Computed values

compound  space group  case  method  result
Ba2MgBi2  Cmc21  -2.4% uniaxial strain along [010]  r2SCAN  distance from Mg to its farthest first-shell neighbor 3.120 Å; average Poisson strain 0.765 %
F4Si  I-43m  -  rVV10  bulk modulus B 10 GPa